First-principles data

* Si3GeO8 (C2/m): GGA-PBE (remark: doubtful: it includes the strain energy of another functional's geometry) E<sub>form</sub> -2.3 eV per atom
* PdAsBr (P2<sub>1</sub>2<sub>1</sub>2<sub>1</sub>): PET-MAD-S 1.6 (machine-learned potential) compression modulus 50 GPa
* PbS2 (I4/mcm), neutral Pb vacancy, 24-atom cell: GGA-PBEsol mean outward relaxation of the nearest neighbours around the defect 0.025 Å, maximum host-atom displacement 0.251 Å
* SnGe2SeTe2 (P3m1), S substituting for Se, 1 in 4: GGA-PBEsol ΔE<sub>sub</sub> 0.0 eV
* CuAgIn<sub>2</sub>S<sub>4</sub> (Ama2): GGA-PBEsol average distance between Cu and its 4 nearest neighbours 2.292 Å
* Y<sub>6</sub>Fe<sub>3</sub>Cu (P-3): MACE-MPA-0 (machine-learned potential) compression modulus 54 GPa
* pyrite copper ditelluride, neutral Te vacancy defect, 24-atom supercell, Te-rich conditions: r²SCAN (remark: doubtful: it includes the strain energy of another functional's geometry) energy of formation 0.7 eV
* RuCuAl4 (I422), (100) surface, 12.0 Å film: GGA-PBE average nearest-neighbor distance ⟨d<sub>NN</sub>⟩ 2.517 Å, z<sub>max</sub> − z<sub>min</sub> of the slab's atomic positions 10.29 Å, minimum atomic pair distance r<sub>min</sub> 2.458 Å
* LiRhO<sub>2</sub> (I4<sub>1</sub>/amd), substitutional Co on the Li site, 1 out of 8: GGA-PBE ΔE<sub>sub</sub> 4.3 eV
* rock-salt stannous telluride(001) surface (Fm-3m), t<sub>film</sub> = 19.2 Å: GGA-PBE average nearest-neighbor distance ⟨d<sub>NN</sub>⟩ 3.023 Å, z<sub>max</sub> − z<sub>min</sub> of the slab's atomic positions 16.10 Å, minimum atomic pair distance r<sub>min</sub> 2.981 Å
* CdI2-type magnesium dibromide, sheet, 3 ML: DFT-LDA computed min. direct gap 4.316 eV [measured: bulk MgBr2 (P-3m1): band gap 8.2 eV]
* HfZrN2 (P-6m2), (11-20) surface, 4.8 Å film: GGA-PBE vacuum work function 3.7 eV
* diplatinum silicide (Pt<sub>2</sub>Si) (I4/mmm), (100) slab, t<sub>film</sub> = 9.9 Å: GGA-PBE average nearest-neighbor distance ⟨d<sub>NN</sub>⟩ 2.460 Å, z<sub>max</sub> − z<sub>min</sub> of the slab's atomic positions 8.035 Å, minimum atomic pair distance r<sub>min</sub> 2.427 Å
* TiPdSi<sub>2</sub>(010) surface (Pmc2<sub>1</sub>), t<sub>film</sub> = 14.3 Å: MACE-MPA-0 (machine-learned potential) surface energy per unit area 1.4 J/m²
* Mg<sub>4</sub>Ni<sub>3</sub>(001) surface (C2/m), t<sub>film</sub> = 16.0 Å: MACE-MPA-0 (machine-learned potential) surface energy per unit area 1.1 J/m²
* Hf<sub>4</sub>P<sub>2</sub>Se<sub>3</sub>SCl<sub>2</sub>, sheet: r2SCAN+rVV10 (remark: doubtful: it includes the strain energy of another functional's geometry) mixing energy relative to isostructural Hf<sub>2</sub>PS<sub>2</sub>Cl and Hf<sub>2</sub>PSe<sub>2</sub>Cl sheets 2.684 meV/atom
* Pb<sub>2</sub>CGe(11-20) surface (R3m), t<sub>film</sub> = 6.2 Å: GGA-PBE (remark: doubtful: the cells may differ in a second way, such as a distortion that only some of them made, so their differences needn't come from the stated change) surface energy per unit area -0.3 J/m²
* GaAlN<sub>2</sub> (R3m), substitutional Mg on the Al site, 1 out of 7: GGA-PBE (remark: doubtful: the moment doesn't fit the electron count, so bands are partly filled on this k-mesh) computed largest spacing between adjacent energy levels near the Fermi level 2.746 eV, computed E<sub>LUMO</sub> − E<sub>HOMO</sub> 0.000 eV
* TaNbN (P31m): GGA-PBE density of states within about 0.4 eV of the Fermi energy 0.395 states/eV per atom
* PtPdMg<sub>2</sub> (C2/m): GGA-PBE density of states within about 0.2 eV of the Fermi energy 0.401 states/eV per atom, Fermi velocity averaged over the Fermi surface 7.272 10⁵ m/s
* TiNb<sub>2</sub>CN<sub>2</sub> (I4mm): r²SCAN density of states within about 0.4 eV of the Fermi energy 0.395 states/eV per atom
* Hf<sub>2</sub>Zr<sub>2</sub>C<sub>3</sub>N (R-3m), neutral C self-interstitial, relative to the pure elements, supercell of 32 atoms: PET-OMAD-S (machine-learned potential) energy of formation 3.9 eV
* WMo<sub>3</sub>S<sub>8</sub> (Cm): r2SCAN+D3(BJ) E<sub>form</sub> -1.0 eV per atom
* Mg3Sc (Pm-3m), Li substituting for Mg, 1 in 24: GGA-PBEsol ΔE<sub>sub</sub> 0.3 eV